Calculated properties

At the PBEsol on HSE06 geometries level, vanadium incorporated on the Si sublattice next to a Si antisite on the C site in 4H-SiC (#186) (4H polytype, charge -1, spin 1, on the quasi-cubic site of C and the quasi-cubic site of Si, about C3v symmetry, nucleus: C with 4 Si at 1.87 to 1.89 Å, 3.99 Å from the atom with the most spin, mean of 6 alike) shows a ¹³C Fermi contact term a of 6.91 MHz, a b(¹³C) (where A∥ = a + 2b) of 0.56 MHz and a ∫(ρ↑ − ρ↓) dV over the atom's Voronoi cell of 0.011 electrons.
According to hybrid DFT (HSE06), the O-B pair (O<sub>C</sub>–B<sub>C</sub>) in diamond (C) (charge 0, spin 1/2, about Cs symmetry, nucleus: C with 3 C at 1.48 Å, with the most spin) has a ¹³C Fermi contact term a of 157 MHz, a b(¹³C) (where A∥ = a + 2b) of 79.4 MHz, a ∫(ρ↑ − ρ↓) dV over the atom's Voronoi cell of 0.678 electrons, a local s-channel spin population (PAW-sphere projection) of 0.036 electrons and a p-orbital spin population in the atom's PAW sphere of 0.434 electrons.